First-principles data

crystal, space group, system, method, surface energy [J/m²]
In3PTe3, Pmn21, (100) surface, r²SCAN, 0.37